GGA-PBEsol predicts that tetragonal LaY<sub>2</sub>AlC (P4/mmm) has an electronic DOS in a window of about ±0.4 eV centered on the Fermi energy of 0.609 states/eV per atom.

GGA-PBEsol predicts that tetragonal AgCuGa<sub>4</sub> (P4/mmm) has an electronic DOS in a window of about ±0.2 eV centered on the Fermi energy of 0.297 states/eV per atom.

r2SCAN+rVV10 gives the (10-10) surface plane of trigonal CdCo<sub>2</sub>F<sub>6</sub> (P-31m) (17.9 Å slab) (remark: doubtful: the cells may be in different spin or electronic states, so their differences needn't come from the stated change) an EA of 3.86 eV.

HSE predicts that Mo at the Cr position (Mo<sub>Cr</sub>) in tetragonal V<sub>5</sub>W<sub>2</sub>Cr (I4/mmm) (1 of 4 replaced) has a substitution energy E<sub>sub</sub> of -1.29 eV.